RPBE predicts that a Ge dangling bond (backed by two Si and one Ge) near the interface of SiO2 on relaxed Si0.5Ge0.5(001) (1.4 Å into the Si0.5Ge0.5 from interface 1, total charge 0, reaction: Ge-F + H2O → Ge-OH + HF) (remark: one path at one site in one model; not checked against measurements) has an IS energy vs. isolated neutral passivated site + H2O(g) of 0.48 eV, a transition state (TS) energy with the non-interacting neutral passivated defect and H2O gas molecule as the reference of 1.38 eV and a relative energy of the final state (zero = neutral passivated site alone + H2O gas) of 0.72 eV.